Computed values

antiparallel bilayer of CdI2-type ZnCl2 on H-MoTe2 in AbA AcB stacking, stacking sequence read from the bottom up, capital letters denote anions, lattice-matched by strain / HSE06-D3(BJ) on r2SCAN+rVV10 geometries (remark: not checked against measurements) / dipole potential step (upper vacuum relative to lower vacuum): 73.4 mV
antiparallel bilayer of GaS on H-MoTe2 in AbA AccA stacking, stacking sequence read from the bottom up, capital letters denote anions, lattice-matched by strain / rev-vdW-DF2 (remark: not checked against measurements) / dipole potential step (upper vacuum relative to lower vacuum): 7.7 mV